DFT results

DFT (r2SCAN) run on F diffusion along the Σ7 (321)[-111] symmetric tilt grain boundary in bcc W (remark: this method missed its lab check) finished: segregation energy from its most stable site in bulk W (negative if bound) = -3.27 eV